DFT results

Compound; Space group; System; Functional; Result
GaFe₂Mn; Immm; (010) face, slab thickness = 4.0 Å; DFT-PBEsol; magnetic moment 2.03 Bohr magnetons per atom
CuBaN; P1̄; Oᵢ[0] defect, supercell of 36 atoms; LDA+U; calculated HOMO-LUMO energy gap ΔEHL 0.000 eV
Zn₂Be₂MgS₅; R3m; (112̄0) face, slab thickness = 5.5 Å; hybrid DFT (HSE06); electron affinity 3.23 eV
AlGa₅As₄Sb₂; Pmm2; V_As[0] defect (site 2 of 4), supercell of 24 atoms; r2SCAN+D4; calculated HOMO-LUMO energy gap ΔEHL 0.000 eV